Calculated properties

| Formula | Space group | Case | Functional | Remark | Result |
|---|---|---|---|---|---|
| triclinic AgAu5In4Sb4 | P-1, triclinic | biaxially strained by +1.5% in the (100) plane, cell otherwise fixed | GGA-PBEsol | - | near-Fermi-level density of states (DOS, window half-width ≈ 0.4 eV) 0.393 states/eV per atom; energy relative to the unstrained structure 5.450 meV/atom; mean in-plane stress σ_∥ (positive = tensile) 2.393 GPa |
| triclinic Li7N24Nb12 | P-1, triclinic | - | HSE06 | - | near-Fermi-level density of states (DOS, window half-width ≈ 0.4 eV) 0.113 states/eV per atom |
| Ta4CoNi | Cmme | - | GGA-PBEsol | - | near-Fermi-level density of states (DOS, window half-width ≈ 0.4 eV) 0.911 states/eV per atom |
| W2MnPtNi2 | P4mm | -1.6% biaxial strain in the (100) plane | HSE06 | - | near-Fermi-level density of states (DOS, window half-width ≈ 0.4 eV) 0.511 states/eV per atom; largest single-site spin moment (m_max) 3.893 μ_B |
| cubic InO8Zn6 | Fm-3m, cubic | - | LDA | doubtful: the average over energy may be far from the value at the Fermi level itself, and can even change the other way | near-Fermi-level density of states (DOS, window half-width ≈ 0.4 eV) 0.359 states/eV per atom |
| monoclinic O3VZn | C2/c, monoclinic | spin-unpolarized | r²SCAN | - | near-Fermi-level density of states (DOS, window half-width ≈ 0.4 eV) 0.608 states/eV per atom; relative energy vs. FM start 314.3 meV per V atom |
| hexagonal AlGa2N2P | P6_3mc, hexagonal | uniaxial strain ∥ [1-100]: -4.5%, transverse dimensions constant | rev-vdW-DF2 | - | near-Fermi-level density of states (DOS, window half-width ≈ 0.4 eV) 0.071 states/eV per atom; energy relative to the unstrained structure 18.78 meV/atom; uniaxial stress (tension positive) -9.924 GPa |
| LuPdAl | Pnma | -3% uniaxial strain along [001] | r²SCAN | - | near-Fermi-level density of states (DOS, window half-width ≈ 0.4 eV) 0.428 states/eV per atom; energy relative to the unstrained structure 4.673 meV/atom; uniaxial stress (tension positive) -2.717 GPa |